* Ta5RhPt4 (P4/mmm), (101) surface, 11.1 Å film: PET-MAD-S 1.6 (machine-learned potential) γ_surf 2.8 J/m^2
* Ca2Ag (Pnma), (110) surface, 7.1 Å film: r2SCAN meta-GGA mean distance to the closest neighbouring atom 2.948 angstrom, slab thickness between the outermost nuclei 6.236 angstrom, min. internuclear distance 2.768 angstrom
* AgCu6 (Immm), (100) surface, 3.9 Å film: r2SCAN meta-GGA work function 4.3 eV
* B4ReU (#65): GGA-PBEsol density of states N(E) averaged over approximately E_F ± 0.4 eV 0.709 states/eV per atom
* A15 PtV3 (#223), Pb atom occupying a vanadium lattice site, site fraction 1/24: HSE06 hybrid DFT (remark: doubtful: the cell isn't fully relaxed) substitution energy 2.0 eV
* AgMnO2 (#12), (100) surface, 10.7 Å slab: GGA-PBEsol (remark: not the ground state) ionization potential 4.6 eV
* Hf2O8TiW (#71), (010) surface, 10.0 Å slab: r2SCAN meta-GGA (remark: doubtful) γ_surf 1.2 J/m^2
* NbNi2 (#194): DFT-LDA density of states N(E) averaged over approximately E_F ± 0.4 eV 1.357 states/eV per atom
* Fe2IrRh6 (#12), (001) surface, 6.4 Å slab: DFT-LDA (remark: doubtful) magnetic moment 0.6 Bohr magnetons per atom
* Br3Cl3K2S (#42): TPSS (remark: doubtful: it includes the strain energy of another functional's geometry) mixing enthalpy with respect to Fm-3m K2SCl6 and Fm-3m K2SBr6 4.404 meV/atom
* hcp Sn (#194), (10-11) surface, 10.2 Å slab: LDA (VWN) density of states N(E) averaged over approximately E_F ± 0.2 eV 0.632 states/eV per atom
* Ge2HfNi2 (#139), (100) surface, 5.7 Å slab: GGA-PBEsol (remark: doubtful) density of states N(E) averaged over approximately E_F ± 0.2 eV 0.722 states/eV per atom